At the PBEsol level, SnPdSb2 (R3m, no. 160) shows a near-Fermi-level density of states (DOS, window half-width ≈ 0.2 eV) of 0.409 states/eV per atom and a ⟨v_F⟩ of 6.949 10⁵ m/s.